compound, space group, case, method, remark, "nearest-neighbour Ce–N distance, charge state +4 [Å]", "Δr(Ce) from the lattice site, q = +4 [Å]", "nearest-neighbour Ce–N distance, charge state +3 [Å]", "Δr(Ce) from the lattice site, q = +3 [Å]", "nearest-neighbour Ce–N distance, charge state +1 [Å]", "Δr(Ce) from the lattice site, q = +1 [Å]"
Si2CN4, Aea2, substitutional cerium impurity at the carbon site (Ce_C), r²SCAN, this charge state isn't settled, 2.50, 2.30, 2.42, 2.24, 1.99, 1.75